Calculated properties

Q: What does Tersoff (force field) give for GeSi2 (C2/m, monoclinic) (+3.6% uniaxial strain along [100])?
A: The volume per atom is 21.3 Å^3/atom.

Q: What does LDA give for Heusler AlFe2Cr?
A: The net spin moment is 0.00 Bohr magnetons per atom.
Experimentally, it has a saturation moment per atom of 0.417 μB (L21, 4.2 K).

Task: estimate the PBEsol result for ordered In0.5Ga0.5P (Cm, monoclinic) (at 1.5 GPa).
Answer: largest Ga–ligand distance in the first coordination shell 2.372 Å and volume strain ε_V -1.896 %

Q: What does PBEsol give for InFeCo2 (P4/mmm, tetragonal)?
A: The ΔH_f is 0.04 eV per atom.

Q: What does HSE06@PBE give for SnCdO3 (Cm, monoclinic) (+2% biaxial strain in the (100) plane)?
A: The theoretical E_g is 1.69 eV.
In the lab, unstrained SnCdO3 (perovskite) shows a band gap of 3.0 eV.

Task: estimate the PBEsol result for Ni3Co (Cmmm, orthorhombic) (+1% biaxial strain in the (001) plane).
Answer: theoretical E_g 0.00 eV

Q: What does RPBE give for AlNbTiC (P-6m2, hexagonal) (+2% uniaxial strain along [0001])?
A: The DOS within ~0.2 eV of E_F is 0.344 states/eV per atom.

Q: What does LDA give for ScBi2SbTe6 (R3m)?
A: The hole effective mass (harmonic mean over directions) is 0.120 m₀.